Calculations on zircon-type ScVO4 (space group I41/amd, tetragonal) with DFT (r2SCAN) yield a compressive thermal stress along a per unit temperature rise in a fixed cell at room temperature of 2.1 MPa/K, a compressive thermal stress along b per unit temperature rise in a fixed cell at room temperature of 2.1 MPa/K and a c-axis thermal pressure coefficient at room temperature of 4.5 MPa/K.

With r2SCAN+rVV10, we obtain for orthorhombic Ba4P3 (space group Pbam, orthorhombic) (remark: without LO-TO splitting) an ω_max(Γ) of 400 1/cm.